amorphous In-Ga-Zn oxide (In:Ga:Zn = 3:1:1), O atom (bonded to 2 In and 1 Ga; 3.87 Å from the defect) at an O vacancy holding one H (charge -1; as H on metal; the missing O was bonded to 4 In; nearest metals In at 2.2 Å, In at 2.3 Å, In at 2.5 Å, In at 2.6 Å and Ga at 3.5 Å) by r2SCAN (remark: such values missed their lab check; a learned potential made the glass; it may ionize in a larger cell; metals trap two of the electrons, and in HSE06 such forms are almost never as stable as charge +1) => oxygen-17 quadrupolar coupling C_Q -3.37 MHz, quadrupole asymmetry parameter η 0.73
F-43m GaSb host with calcium incorporated at 3.12% of the gallium lattice positions (5.5×10²⁰ cm⁻³), supercell with periodic neutral dopants, lattice constants from r2SCAN+rVV10 for the undoped host, 3m site, no spin-orbit by r2SCAN (remark: not checked against measurements; another form is close in energy, and other methods may prefer it) => penetration of the Fermi level into the valence band of the impurity-free host with as many holes in a uniform negative background 0.253 eV
N_O defect near the interface of SiO2 with the polar faces of Al0.25Ga0.75N, 5.5 Å into the amorphous SiO2 from interface 2, the N face, (000-1), of Al0.25Ga0.75N against SiO2, at a site bonded to 2 Si, Fermi level at the VBM of Al0.25Ga0.75N, against N2 molecules and O2 molecules by HISS (remark: one site in one model; not checked against measurements) => formation energy of the defect with charge q = +1 2.73 eV, formation energy of the defect with charge q = 0 5.54 eV
amorphous Ga2O3, Ga atom (bonded to 4 O at 1.82 to 1.85 Å), pristine, quenched model 8 by r2SCAN with semicore states (remark: such values missed their lab check; a learned potential made the glass) => gallium-71 quadrupolar coupling C_Q -13.6 MHz
α-cristobalite SiO2(101) with a single-silanol surface concentration of 4.9 × 10¹⁴ cm⁻², reaction Zr-O-H* + GaMe3 → Zr-O-GaMe2* + CH4 (next cycle's ligand exchange; following O-H* + ZrCl4 → O-ZrCl3* + HCl and then O-ZrCl3* + H2O → O-ZrCl2(OH)* + HCl and then O-ZrCl2(OH)* + H2O → O-ZrCl(OH)2* + HCl and then O-ZrCl(OH)2* + H2O → O-Zr(OH)3* + HCl; the grafted Zr is bonded to one O and one OH of the surface), simulation box cross-sectional area: 1.63 nm2 by RPBE//r2SCAN+rVV10 (remark: r2SCAN+rVV10 missed its lab check on barriers) => E_act (adsorbed reactants → TS) 0.72 eV, transition-state energy relative to the separated reactants 0.85 eV, reverse activation energy relative to the adsorbed products 1.50 eV, effective activation barrier E_eff (maximum height of any state above any preceding state, desorption included) 0.85 eV
a-HfO2 with 6.7 OH per nm², modified by swapping OH for F at 3.3 per nm², recoil ejection of HfF2 from the surface, HfF2 with its shared ligands kicked outward normal to the surface, its Hf bonded to 4 surface O atoms and its F atoms making 1 bonds to surface Hf, Hf 1.91 Å under the uppermost atom, 1.19 nm², 0 K by r2SCAN (remark: a learned potential made the glass; on a coarse k-mesh that may miss the band edges) => computed pre-recoil slab bandgap 4.35 eV
F_O defect in a-In-Ga-O (In/Ga = 1/1), for E_F at the conduction band minimum and ½F2 and ½O2 reservoirs, at the oxygen site formerly bound to gallium at 1.90 and 1.92 Å and indium at 2.24 Å by HISS (remark: a learned potential made the glass; not checked against measurements; one site in one model; may include the glass's own relaxation) => formation energy at charge +1 -0.61 eV
AlN(0001) slab with a mixed top termination of 75% Al–OH and 25% Al–H2O, Zr atom (bonded to 4 Cl, and to 3 O of the surface) of intact adsorbed ZrCl4, adsorbed at a surface density of 1.00 × 10¹⁴ per cm² by r2SCAN on r2SCAN+rVV10 geometries (remark: the slab has an unscreened polarization field; the surface is metastable, as it has a lower form; partly dissociated, with a bond stretched by over 18%; a bond of the surface opens) => Bader charge on Zr in the ground state 2.54 e, Bader charge on Zr in the core-hole state, including the charge of the hole 2.49 e, adsorbate's uptake of Bader electrons in response to core ionisation (overstates the charge transfer) 0.35
HfSSe/HfS2 heterobilayer (HfSSe on top, ordered Se-Hf-S from the bottom) under interlayer sliding from AbC AcB to AbC BaC stacking, stacking notation starts at the bottom, capitals mark anions, common in-plane lattice imposed on the layers by optB86b-vdW (remark: not checked against measurements; sensitive to the choice of valence shells) => E_bind in the AbC AcB configuration 21.05 meV/Å², E_b for sliding out of AbC AcB stacking 13.64 meV per unit cell, areal energy barrier to sliding, leaving the AbC AcB stacking configuration 1.189 meV/Å², E_b for sliding out of AbC BaC stacking 10.51 meV per unit cell, peak sliding shear stress from the AbC AcB stacking configuration 272 MPa
(10-10)-oriented LaCl3 surface, reaction La* + 3 Cl* + 2 CH3OH(g) → La vacancy + LaCl(OCH3)2(g) + 2 HCl(g) at a top La atom (originally bonded to 8 Cl), periodic surface cell, 1.96 nm² in area by rev-vdW-DF2//r2SCAN+rVV10 (remark: r2SCAN+rVV10 missed its lab check on which materials etch) => total reaction energy per atom removed 5.36 eV
Ge (Fd-3m) with O on 0.781% of the Ge sites (3.4×10²⁰ cm⁻³), periodic array of neutral dopants, at the undoped r2SCAN lattice, site symmetry mm2, no spin-orbit coupling, conduction band edge taken at L by LAK on r2SCAN geometries (remark: not checked against measurements; another form is close in energy, and other methods may prefer it; other states lie between the host-like edges; its carriers are neither clearly free nor bound) => computed change in the gap between the host-like VBM and CBM on doping 0.085 eV
SiI3N(C(CH3)(NCH3))(CH3) adsorbed on Ni/Si-terminated NiSi(010) (axes b < a < c) by rev-vdW-DF2 (remark: a lower, chelated state may have been missed) => longest silicon-iodine bond length in the adsorbate 2.51 angstrom
reaction Pt(MeCp)(CH3)3* → Pt(MeCp)(CH3)2* + CH3* on Pt(111) by harmonic transition-state theory on RPBE//rev-vdW-DF2 (remark: only an estimate, as no saddle converged) => log10 of the reactive uptake coefficient per gas-surface collision at T = 300 °C -12.0
lanthanum-doped ZrO2, antipolar orthorhombic phase (Pbca), 6.25% of cation sites doped, 1.56% of oxygen sites vacant as compensation, in-plane lattice fixed to the polar phase's (111) plane at -1% biaxial strain, most stable orientation of this phase, one Zr30La2O63 special quasirandom structure by LDA (remark: not checked against measurements) => computed E_gap (counting any defect levels) 3.4 eV
reaction Ni(tmeda)Cl* + Al(CH3)2Cl2* → Ni(tmeda)(CH3)Cl* + Al(CH3)Cl2* on Al-terminated NiAl(100), tmeda: tetramethylethylenediamine by harmonic transition-state theory on optB88-vdW//rev-vdW-DF2 (remark: the same calculation in rev-vdW-DF2 missed its lab check on barriers) => log10 k_fwd (s⁻¹ per site, unit coverages) at 200 °C -6.2, log10 k_fwd (s⁻¹ per site, unit coverages) at 300 °C -3.0, log10 k_fwd (s⁻¹ per site, unit coverages) at 400 °C -0.8
amorphous In-Ga-Zn oxide (In:Ga:Zn = 1:1:2), Ga atom (neighbours O at 1.86, 1.90, 1.94, 2.05 and 2.07 Å; nearest metal Ga at 2.77 Å; 2.53 Å from the defect) at interstitial H (charge +1; as a hydroxyl; nearest metals Ga at 2.5 Å, In at 2.6 Å, In at 2.7 Å, Ga at 2.9 Å and Zn at 3.0 Å) by HSE06 ΔSCF on r2SCAN geometries (remark: not checked against measurements; a learned potential made the glass; without the cell's charged background, about 0.2 eV higher per unit of positive charge) => E_B(Ga 2p) − ⟨E_B(Ga 2p, defect-free film)⟩ 0.32 eV
clean Ru(0001), band of the in-plane vibration of H bonded to three Ru (mixed with the bend of NH bonded to three Ru; 2 modes per cell) at the reacting site after the step NH2* → NH* + H* (earlier: NH2 is adsorbed alone), computational cell 1.0 nm² in area by r2SCAN+rVV10 (remark: the product may have lower forms) => contribution of the assigned motion to the band 66 %
gaseous P(NHMe)3, name: tris(methylamino)phosphine by ωB97X-D3(BJ) => minimum P–N distance between central atom and ligand 1.692 angstrom, longest centre–ligand distance r_max(P–N) 1.726 angstrom, smallest N–P–N bond angle 94 degrees, maximum N-P-N angle 109 degrees
a Ge dangling bond (backed by two Ge and one O) near the interface of Al2O3 on Ge(001), 0.3 Å into the Ge from interface 2, the lower (001) face of Ge against Al2O3, total charge 0, reaction: Ge-H → bare Ge + H on a nearby anion by HSE06 (remark: one path at one site in one model; the products have a lower arrangement; not checked against measurements) => energy of the transition state relative to the final state 0.44 eV, reaction energy 0.02 eV
non-crystalline sp² BN, reaction B-N + HBr → B-Br + H-N of one molecule with one B-N bond, one typical site with d(B–N) = 1.44 Å, CN(attacked B) = 3 N, CN(leaving N) = 3 B, ∠B–N–B = 110° and 119° to this bond, no molecule present yet by r2SCAN+rVV10 (remark: the glass is a bond-switching model) => Bader charge on the attacked B atom 2.26 e, Bader charge q(N) of the leaving atom -2.26 e
galena (PbS) (space group Fm-3m), B on Pb's site by HSE06 + a hydrogenic model with r2SCAN's band mass (remark: spin-orbit coupling matters here, and is left out; this method missed its lab check) => trap level E_t − E_v (0/1+) 0.80 eV, trap depth E_c − E_t (0/1+) 0.00 eV
Lu2Ni2In (space group Cmmm), averaged over orientations, single crystal with fully diffuse surfaces, with the a axis shorter than b by r2SCAN + spin-orbit coupling + a Boltzmann size-effect model (remark: not checked against measurements; its bulk resistivity comes from a calculation that missed its lab check) => 295 K resistivity of a square nanowire, 5 nm × 5 nm cross-section 57.5 uOhm cm, 295 K resistivity of a square nanowire, 10 nm × 10 nm cross-section 38.3 uOhm cm, 295 K resistivity of a square nanowire, 20 nm × 20 nm cross-section 28.7 uOhm cm, 295 K resistivity of a square nanowire, 50 nm × 50 nm cross-section 23.3 uOhm cm
reaction SiH3CH3* → CH3* + SiH3* on Si-terminated CoSi2(111) precovered with 3.4 acac per nm², 1.49 nm² cell, acac: acetylacetonate by RPBE//rev-vdW-DF2 (remark: the layer has a lower arrangement that the search missed; the surface itself rearranges; the layer rearranges into a higher form than its reference, and a lower one may exist; the barrier may be too low, as DFT didn't follow the whole path) => E_a,app (from the gas-phase reactant) 2.64 eV
α-In2Se3-type monolayer of AlInS2Se with S-Al-Se-In-S stacking from the bottom, fixed-cell uniform reversal beginning at 4-fold metal down, 6-fold up, s measured as path length over all atoms, polar form with bottom 4-fold metal by r2SCAN+rVV10 (remark: not checked against measurements) => signed height of the middle anion over the average metal z at s = 2.5 Å -0.12 angstrom, signed height of the middle anion over the average metal z at s = 2.87 Å -0.22 angstrom, signed height of the middle anion over the average metal z at s = 3.24 Å -0.30 angstrom, signed height of the middle anion over the average metal z at s = 3.58 Å -0.37 angstrom, signed height of the middle anion over the average metal z at s = 3.97 Å -0.43 angstrom, signed height of the middle anion over the average metal z at s = 4.33 Å -0.46 angstrom
MoC (space group P-6m2), Fe migration by the vacancy mechanism, on C's site, paired with a vacancy of C by r2SCAN => net atomic charge of Fe from Bader analysis, lowest-energy state -0.56 e, magnetic moment of Fe in the lowest-energy state 0 Bohr magnetons, ΔV_rel (ground state) 7.8 Å3, d_min(Fe-C) in the lowest-energy configuration 2.05 angstrom, d_min(Fe-Mo) in the lowest-energy configuration 2.17 angstrom
amorphous Y2Si2O7, reaction Si-O + HF → Si-F + H-O of one molecule with one Si-O bond, at one 1.61 Å bond picked for a low transition state, with the attacked Si bonded to 4 O, and the leaving O to 1 Si and 2 Y at angles of 88° and 141° to the bond by r2SCAN+rVV10 (remark: a learned potential made the glass; other bonds change too; the molecule splits at another bond first; the attacked bond doesn't fully break) => zero-point contribution to the energy of reaction (referenced to the isolated molecule and pristine glass) 0.12 eV
As dangling bond, one As, one Ga and one In backbond, near the Al2O3/In0.5Ga0.5As(001) interface with As-terminated In0.5Ga0.5As, 1.4 Å into the In0.5Ga0.5As from interface 2, the lower As-terminated (001) face of In0.5Ga0.5As against Al2O3, total charge 0, reaction: As-H + H2O → As-OH + H2 by RPBE (remark: one path at one site in one model; an end point may not be fully relaxed; may include a change elsewhere in the stack; the path dips below its start; not checked against measurements) => E(initial) w.r.t. isolated passivated site (q = 0) + gas-phase H2O 0.08 eV
dissociation of adsorbed CH3OH into adsorbed CH2OH and H on Br-precovered Mo(321) (6.3 Br atoms per nm²), slab area 1.11 × 10⁻¹⁴ cm² per cell by optB88-vdW//rev-vdW-DF2 (remark: the same calculation in rev-vdW-DF2 missed its lab check on clean surfaces' barriers; the layer rearranges into a higher form than its reference, and a lower one may exist; any barrier to entering the layer is left out) => E_a,app (from the gas-phase reactant) 0.33 eV
wurtzite ZnO (space group P6_3mc), Pd_Zn defect, charge 0, spin 1, about Cs symmetry, nucleus: Zn with 4 O at 1.96 to 1.99 Å, 3.12 Å from the atom with the most spin, mean of 2 alike by r2SCAN on HSE06 geometries (remark: the isotropic part lacks core polarization) => isotropic hyperfine coupling constant of ⁶⁷Zn -2.06 MHz, axial hyperfine parameter b(⁶⁷Zn) (where A∥ = a + 2b) -0.23 MHz
Mn-doped GaN (P63mc, 2.78% of Ga sites substituted, 1.2×10²¹ cm⁻³), ordered neutral dopants, r2SCAN lattice parameters of the pristine host, site symmetry 3m, spin-orbit coupling neglected by r2SCAN (remark: not checked against measurements) => VBM shift upon doping, with host-core alignment -0.081 eV, valence-band-edge spectral weight after doping 80 %, Mn character of the VBM 1.6 %, minority-minus-majority spin splitting of the valence band maximum (VBM) 0.050 eV, shift of the conduction band minimum on doping, referenced to the host atomic cores 0.052 eV, unfolded spectral weight of the conduction band minimum 99 %
gaseous W(CH3)2Cl3 by ωB97M-V//ωB97X-D3(BJ) => multiplicity of the most stable spin state 2
charge-compensated Sc-doped tetragonal Hf0.75Zr0.25O2 (P42/nmc) with Sc on 12.5% of cation sites and vacancies on 3.12% of O sites, cell and ions relaxed to zero stress, single Hf21Zr7Sc4O62 SQS cell by r2SCAN+rVV10 (remark: not checked against measurements) => tr(ε_∞)/3 4.80